Calculated properties

DFT-r2SCAN run on interstitial O in amorphous In-Zn oxide (In:Zn = 1:1), charge -1, with O bonded to Zn at 1.97 Å, In at 2.21 Å, In at 2.55 Å (remark: a learned potential made the glass; a lower form of another sort isn't counted) finished: Bader charge of that O = -0.90 e